First-principles data

When rhombohedral K<sub>3</sub>TeO<sub>3</sub>F<sub>3</sub> [R3, #146] is calculated with r²SCAN, the second-order elastic constant C<sub>11</sub> is 68.4 GPa, the second-order elastic constant C<sub>12</sub> is 33.5 GPa, the second-order elastic constant C<sub>13</sub> is 26.1 GPa, the second-order elastic constant C<sub>33</sub> is 40.6 GPa, the second-order elastic constant C<sub>44</sub> is 20.5 GPa and the second-order elastic constant C<sub>14</sub> is -3.5 GPa.
We ran r²SCAN on hexagonal TaRhGa [P6<sub>3</sub>/mmc, #194] and found that its second-order elastic constant C<sub>11</sub> is 340 GPa, its second-order elastic constant C<sub>12</sub> is 181 GPa, its second-order elastic constant C<sub>13</sub> is 140 GPa, its second-order elastic constant C<sub>33</sub> is 315 GPa and its second-order elastic constant C<sub>44</sub> is 29.0 GPa.